{"compound": "NaLiY2Te4", "space_group": "P2/m", "method": "r2SCAN+rVV10", "distance between the nearest yttrium and tellurium atoms [Å]": 3.06, "distance between the nearest lithium and tellurium atoms [Å]": 3.11, "distance between the nearest sodium and tellurium atoms [Å]": 3.14}
{"compound": "Ta4CP2", "space_group": "P-62m", "method": "r2SCAN", "density of states at the Fermi energy including spin-orbit interaction [per eV per atom]": 0.47, "cohesive energy per atom with spin-orbit coupling (SOC) [eV atom⁻¹]": 7.16}
{"compound": "TiTe5", "space_group": "Cmcm", "method": "HSE06", "calculated E_g (with SOC) [eV]": 0.00}
{"compound": "C10H8N8Pt", "space_group": "C2/c", "method": "r2SCAN+rVV10", "energy above the convex hull [meV atom⁻¹]": 316, "atomisation energy per atom [eV atom⁻¹]": 5.05, "ρ_calc [g/cc]": 2.54, "formation energy E_f calculated with spin–orbit coupling (SOC) [eV atom⁻¹]": 0.147}
{"compound": "Y6In5Ga", "space_group": "Cmmm", "method": "r2SCAN", "ε′(633 nm)": -3.6, "Im(ε) at 633 nm": 27}
{"compound": "Pb2UO2(TeO3)3", "space_group": "P2_1/c", "method": "HSE06", "calculated energy band gap [eV]": 3.43}
{"compound": "Zr5Ru4Au", "space_group": "P4/mmm", "method": "r2SCAN", "density of states at the Fermi energy including spin-orbit interaction [per eV per atom]": 0.40}
{"compound": "C4H10K2O12P4Zn2", "space_group": "P-1", "method": "r2SCAN+rVV10", "rigidity modulus [GPa]": 21.4, "Young modulus [GPa]": 54.2, "ν": 0.27, "ρ_calc [g/cc]": 2.61, "incompressibility K [GPa]": 38.9, "universal elastic anisotropy index": 0.43}
{"compound": "Ba2Ta3WO12", "space_group": "R-3m", "method": "r2SCAN+U", "C11 [GPa]": 229, "C12 [GPa]": 51.4, "C13 [GPa]": 44.8, "C33 [GPa]": 183, "C44 [GPa]": 69.9, "C14 [GPa]": 5.6}
{"compound": "Ag2AuGe", "space_group": "F-43m", "method": "r2SCAN", "remark": "elastically unstable", "C11 [GPa]": 104, "C12 [GPa]": 106, "C44 [GPa]": 27.8}
{"compound": "Sc2GaAl2", "space_group": "P4/mbm", "method": "r2SCAN", "magnitude of C_Q(Ga) [MHz]": 2.09, "maximum gallium nuclear quadrupole resonance (NQR) frequency [MHz]": 1.05, "electric field gradient (EFG) V_zz at aluminum nuclei [×10²¹ V/m²]": -2.51, "EFG asymmetry parameter η at the Al site": 0.85, "magnitude of C_Q(Al) [MHz]": 8.91, "maximum aluminum nuclear quadrupole resonance (NQR) frequency [MHz]": 2.41}
{"compound": "Li2PtGa2", "space_group": "R-3m", "method": "r2SCAN", "Pt-5d N(E_F) per eV per Pt atom": 0.19, "Ga-4s N(E_F) per eV per Ga atom": 0.043, "Ga-4p N(E_F) per eV per Ga atom": 0.39}
{"compound": "NaCuRhCl6", "space_group": "C2/c", "method": "r2SCAN+U", "average volume per atom [A^3/atom]": 22.4}
{"compound": "Ni2IrGa", "space_group": "F-43m", "method": "r2SCAN", "distance between the nearest nickel and gallium atoms [Å]": 2.52, "distance between the nearest nickel and iridium atoms [Å]": 2.52, "minimum Ni–Ni interatomic distance [Å]": 2.52}
{"compound": "Sr2ScMoO6", "space_group": "C2/m", "method": "HSE06", "largest magnitude of the magnetisation integrated over one Mo-centred atomic sphere [Bohr magnetons]": 0.49}
{"compound": "Y6Fe2Al", "space_group": "Immm", "method": "r2SCAN", "net magnetic moment μ [Bohr magnetons per atom]": 0.00}